## W₃P₂N in R32
vdW-DF3-opt2 results
remark: doubtful: it includes the strain energy of another functional's geometry
energy of mixing from WN and WP in the P-6m2 structure: 228.8 meV/atom